First-principles data

transition state in the aqueous cleavage of the Ge-Si bond of GeH3-SiH3 (a cluster model of SiGe) by HF2⁻, 3 further explicit waters, etchant at 1 mol/L, direct path with no adduct; at this point: Ge-F forms, Ge-Si breaks and H transfer; B3LYP-D4/C-PCM; Ge-Si distance (bond to the leaving group): 3.120 Å; magnitude of the imaginary frequency: 74 cm-1; Ge-F distance (forming bond): 1.885 Å; angle between the forming bond and the bond to the leaving group: 165 degrees
second transition state in the aqueous cleavage of the Ge-Si bond of GeH-Si at a corner of a ten-atom cage cut from silicon and capped with H, as on a (111) face, with Si elsewhere (a cluster model of SiGe) by water, 3 further explicit waters, in pure water, direct path with no adduct; at this point: H transfer; B3LYP-D4/C-PCM; Ge-Si distance (bond to the leaving group): 4.207 Å; magnitude of the imaginary frequency: 387 cm-1
second transition state in the aqueous oxidation of the Ge-Si bond of Ge(OSiH3)(SiH3)2-SiH3 (a cluster model of SiGe under its native oxide) by HO2⁻, 3 further explicit waters, etchant at 1 mol/L, multistep oxidation; at this point: Si-O forms and Ge-O breaks; B3LYP-D4/C-PCM; Ge-Si distance (bond to the leaving group): 2.378 Å; magnitude of the imaginary frequency: 58 cm-1
transition state in the aqueous cleavage of the Ge-Si bond of GeH(SiH3)(OH)-SiH3 (a cluster model of SiGe) by HF2⁻, 3 further explicit waters, etchant at 1 mol/L, direct path with no adduct; at this point: Ge-F forms, Ge-Si breaks and H transfer; B3LYP-D4/C-PCM; Ge-Si distance (bond to the leaving group): 3.161 Å; magnitude of the imaginary frequency: 85 cm-1; Ge-F distance (forming bond): 1.859 Å; angle between the forming bond and the bond to the leaving group: 165 degrees
first transition state in the aqueous oxidation of the Ge-Si bond of Ge(SiH3)(OH)2-SiH3 (a cluster model of SiGe) by H2O2, 4 further explicit waters, etchant at 1 mol/L, multistep oxidation; at this point: Si-O forms and 2 H transfers; B3LYP-D4/C-PCM; Ge-Si distance (bond to the leaving group): 2.430 Å; magnitude of the imaginary frequency: 710 cm-1
fourth intermediate in the aqueous cleavage of the Ge-Si bond of Ge(SiH3)F2-SiH3 (a cluster model of SiGe) by HF2⁻, 3 further explicit waters, etchant at 1 mol/L, associative path; at this point: with the bond broken and a new group on the center; B3LYP-D4/C-PCM; Ge-Si distance (bond to the leaving group): 5.671 Å
second intermediate in the aqueous cleavage of the Ge-Si bond of Ge(SiH3)(OH)2-SiH3 (a cluster model of SiGe) by F⁻, 1 further explicit water, etchant at 1 mol/L, associative path; at this point: with the bond broken and a new group on the center; B3LYP-D4/C-PCM; Ge-Si distance (bond to the leaving group): 4.563 Å; Ge-F distance (new bond): 1.805 Å; angle between the new bond and the bond to the leaving group: 78 degrees
intermediate in the aqueous cleavage of the Ge-Si bond of Ge(SiH3)(OH)2-SiH3 (a cluster model of SiGe) by two HF, 3 further explicit waters, etchant at 1 mol/L, its parts already together, direct path with no adduct; at this point: with the bond broken and a new group on the center; B3LYP-D4/C-PCM; Ge-Si distance (bond to the leaving group): 4.194 Å; Ge-F distance (new bond): 1.785 Å; angle between the new bond and the bond to the leaving group: 124 degrees